formula	space group	functional	remark	energy of mixing from SrSe2 and SrTe2 in the C2/c structure [meV/atom]
Sr2Te3Se	P1	rev-vdW-DF2	doubtful: it includes the strain energy of another functional's geometry	-1.428